First-principles data

BaGe2P2 (P42mc) / DFT (r2SCAN) / net magnetization 0.00 μB/atom
trigonal MgGe4O9 (P321, trigonal) / DFT (r2SCAN) / net magnetization 0.00 μB/atom
orthorhombic InVO4 / hybrid DFT (HSE06) / net magnetization 0.00 μB/atom
triclinic La3Re2O9 (P-1, triclinic) / r2SCAN+rVV10 / net magnetization 0.00 μB/atom
monoclinic CrSbSe4 (P2/m, monoclinic) / r2SCAN+rVV10 (remark: the magnetic order is undecided) / net magnetization 0.00 μB/atom
rhombohedral ZnGa4Sb4Te (R3m, rhombohedral) / DFT (r2SCAN) / net magnetization 0.00 μB/atom
cubic GdCu6O8I (Fm-3m, cubic) / r2SCAN+U (remark: the magnetic order is undecided) / net magnetization 0.19 μB/atom
orthorhombic Ca7Pb3O2 (Cmmm, orthorhombic) / DFT (r2SCAN) / net magnetization 0.00 μB/atom